First-principles data

We ran r2SCAN+rVV10 with HSE06 band edges on Ba vacancy in Ba3Sb2S7 (C2/c) (site 8f at 0.13 0.26 0.44) (remark: further charges may be stable) and found that its zero phonon line (electron capture at charge 0) is 1.52 eV and its relaxation energy (electron capture at charge 0) is 1.40 eV.